| Compound | Space group | Case | Theory | Remark | Result |
|---|---|---|---|---|---|
| AlN | - | Be_Al-Zr_Al pair, in its lowest form at each charge | DFT-HSE06 | not checked against measurements | hydrostatic strain-induced shift in formation energy for charge state q = 0 at ΔV/V = -1.5% 67 meV; hydrostatic strain-induced shift in formation energy for charge state q = 0 at ΔV/V = +1.5% -67 meV; change in defect formation energy at -2% biaxial strain in the (001) plane for charge state 0 270 meV; change in defect formation energy at +2% biaxial strain in the (001) plane for charge state 0 -330 meV; strain-induced shift in formation energy for the lowest-energy defect orientation, uniaxial stress along [100], -1% strain, q = 0 48 meV; strain-induced shift in formation energy for the lowest-energy defect orientation, uniaxial stress along [100], +1% strain, q = 0 -58 meV |
| amorphous multicomponent oxide with In, Ga and Zn cations in a mole ratio of 1:1:2 | - | O atom (neighbours Zn at 1.88 Å (which has 3 O), Zn at 1.93 Å (5 O), Zn at 1.94 Å (4 O); 3.32 Å from the defect) at an O vacancy (charge 0; the missing O was bonded to 2 In and 2 Zn; nearest metals Zn at 1.7 Å, In at 2.0 Å, In at 2.1 Å, Zn at 2.4 Å and In at 3.2 Å), 1 eV broadening, energy scale calibrated to ZnO's measured peak | r²SCAN with half a core hole | not checked against measurements; a learned potential made the glass | X-ray absorption cross-section σ at O K-edge peak 1 of 3 0.96 Mb; peak absorption cross section at the oxygen K edge (2nd peak out of 3) 0.93 Mb; σ_peak (O K-edge XAS, peak 3 of 3) 0.66 Mb |
| amorphous gallium zinc oxide with an atomic Ga:Zn ratio of 1:1 | - | Zn atom (bonded to 4 O; 2.22 Å from the defect) at interstitial H (charge -1; as a hydroxyl; nearest metals Zn at 2.2 Å, Zn at 2.3 Å, Zn at 2.4 Å, Zn at 2.5 Å and Zn at 2.8 Å) | HSE06 on r²SCAN geometries | such values missed their lab check; a learned potential made the glass; metals trap two of the electrons; includes a lasting rearrangement of the glass; the sign means little, as η is near 1 | ⁶⁷Zn C_Q 17.8 MHz |
| SiTi | Pnma | V_Ti–I complex, I next to 6 Si and 4 Ti, host Si displaced off the lattice sites, including the vacancy's formation, I taken from I2 gas, removed Ti referred to the pure element | PBEsol on rescaled r²SCAN geometries | not checked against measurements | heat of solution without zero-point correction 5.44 eV; energy of solution corrected for zero-point vibrations using r2SCAN frequencies 5.47 eV |
| reaction AlH(CH3)2* → Al(CH3)2* + H* on Al-terminated RuAl(100) precovered with 6.5 CH3 per nm² | - | 1.07 nm² cell | harmonic transition-state theory on RPBE//rev-vdW-DF2 | the layer rearranges into a higher form than its reference, and a lower one may exist; an adsorbed state may be short-lived; the barrier may be too high, as the path starts above the reactants' lowest state | log10 of the site-normalized backward rate constant in s⁻¹ at unit coverages, 300 °C 4.3 |
| transition state for gas-phase ligand exchange between HfI4 and SiCl4 to give HfClI3 and SiCl3I | - | singlet path | ωB97X-D3(BJ) | - | length of the Hf-I bond being cleaved 2.81 Å; Mayer bond order of the breaking Hf–I bond 0.72; length of the Si-Cl bond being cleaved 2.29 Å; Mayer bond order of the breaking Si–Cl bond 0.72; r_Hf–Cl (forming bond) 2.58 Å; Mayer bond order between the bond-forming Hf and Cl atoms 0.54 |
| *MoO2I2 → *MoOI2 + *O on Mo(321) predosed with aluminum to 5.4 atoms nm⁻² | - | 1.11 nm² cell | harmonic transition-state theory on optB88-vdW//rev-vdW-DF2 | the same calculation in rev-vdW-DF2 missed its lab check on clean surfaces' barriers; it may split as it lands; may be too fast, as any rise to the separated fragments isn't counted | log10 of the forward rate coefficient in s⁻¹ at 200 °C 9.8; log10 of the forward rate coefficient in s⁻¹ at 300 °C 10.3; log10 of the forward rate coefficient in s⁻¹ at 400 °C 10.7 |
| Fd-3m diamond doped to a level of 2.8×10²¹/cm³ by replacing 1.56% of its C with Si | - | periodic array of neutral dopants, at the undoped r2SCAN lattice | DFT-r2SCAN | not checked against measurements | theoretical lattice-strain contribution to the doping-induced band gap change -0.058 eV |
| a bilayer of WSiGeN4 (N-Si-N-W-N-Ge-N from the bottom) sliding from AbBcBbA BcCaCcB to AbBcBbA CaAbAaC stacking | - | sites lettered from the bottom, anions in capitals | optB86b-vdW | not checked against measurements; this method probably binds layers somewhat too strongly | interlayer binding energy (in AbBcBbA CaAbAaC stacking) 27.17 meV/Å²; sliding barrier (out of AbBcBbA CaAbAaC stacking) 16.34 meV per unit cell; sliding barrier per area (out of AbBcBbA CaAbAaC stacking) 2.157 meV/Å²; sliding barrier (out of AbBcBbA BcCaCcB stacking) 10.58 meV per unit cell |
| NH2NH adsorbed at Ru(10-15) with 2.4 nm⁻² of pre-adsorbed Me-amd | - | 1.69 nm² cell, Me-amd: N,N'-dimethylacetamidinate | optB88-vdW//rev-vdW-DF2 | the same calculation in rev-vdW-DF2 missed its lab check on clean surfaces; the clean surface was searched harder than the layer; the clean surface's cell may differ in width | change in adsorption energy relative to the clean surface (positive = weaker binding) 0.88 eV |
| Si dangling bond (back-bonded to two Ge and one Si) near the HfO2/SiO2/Si0.75Ge0.25(001) interface with Si0.75Ge0.25 strained to Si | - | 0.6 Å into the Si0.75Ge0.25 from interface 4, the lower (001) face of Si0.75Ge0.25 against SiO2, total charge 0, reaction: Si• + HCl → Si-Cl + H | DFT-r2SCAN | one path at one site in one model; not checked against measurements | reaction energy from isolated reactants to isolated products 1.37 eV |
| the reaction Ti(N(CH3)2)3(Cp)* → Ti(CH3NCH2)(N(CH3)2)2(Cp)* + H* on Si-terminated C54-TiSi2(111) precovered with 8.8 Cl per nm² | - | 1.82 nm² cell | r²SCAN+rVV10//rev-vdW-DF2 | the same calculation in rev-vdW-DF2 missed its lab check on clean surfaces' barriers; the surface itself rearranges; counts from the reactant's rearranged layer; may include a further rebuilding of the surface; only an estimate, as no saddle converged; it binds differently on the clean surface | change in transition-state energy from the clean surface, with both energies relative to the gas -0.28 eV |
| the reactant complex of the gas-phase reaction Ru(dmpd)2 + C6H5OH → Ru(OC6H5)(dmpd) + Hdmpd | - | singlet; second reactant: a molecular model of a phenolic hydroxyl; surface modeled: an oxidised carbon mask, or a resist; Hdmpd: 2,4-dimethyl-1,3-pentadiene, dmpd: 2,4-dimethylpentadienyl | ωB97X-D3(BJ) | - | entropy with respect to the infinitely separated reactants (298 K, 1 bar) -165.3 J/(mol K); total Hirshfeld charge of the reactant 1 fragment 0.07 e |
| restructured bare (001) surface of monoclinic ZrO2 following uptake of 5.6 HF per nm² | - | reaction HF(g) → HF(surface, split or whole), 1.07 nm² cell | RPBE//r²SCAN+rVV10 | not checked against measurements; a rebuilt layer, which a real surface needn't reach | average reaction energy from zero to this coverage -1.37 eV; mean energy of reaction for raising the coverage from 2.8 per nm² to this value -1.13 eV |
| oxygen vacancy with an added hydrogen atom near the interface of amorphous SiO2 deposited on monolayer MoS2 | - | 1.8 Å into the amorphous SiO2 from interface 1 | r²SCAN+rVV10 | one site in one model; includes a wider rearrangement of the stack; the same calculation in HSE06 missed its lab check | defect level (+1/0) above the valence band edge of monolayer MoS2 1.34 eV |
| AlCTa2 | P6_3/mmc | B_i migration, at rest B takes a site of C and pushes that atom out, in the fastest direction, within the (001) plane | r²SCAN+rVV10 + harmonic transition-state theory on rescaled r²SCAN geometries and vibrations | not checked against measurements; the lowest interstitial has a host atom off its site, which may take a high barrier to reach; in the undisturbed crystal it would dissolve less, bind to vacancies more strongly and perhaps move faster; most of the impurity would be trapped at vacancies, so a measured diffusivity would be lower; reaching this path from the most stable site may cost more | log₁₀[D(100 °C)/(m² s⁻¹)] -24.6; log₁₀[D(400 °C)/(m² s⁻¹)] -16.6; log₁₀[D(800 °C)/(m² s⁻¹)] -12.9; effective activation energy of diffusivity, −k_B d(ln D)/d(1/T), at 400 °C 1.33 eV; log₁₀[D₀/(m² s⁻¹)] at 400 °C -6.7 |